First-principles data

According to HSE06, Li2SrThF8 (I-4) has a calculated least direct gap of 9.75 eV, a calculated band gap with spin-orbit coupling of 9.58 eV and a calculated least direct gap with spin-orbit coupling of 9.58 eV.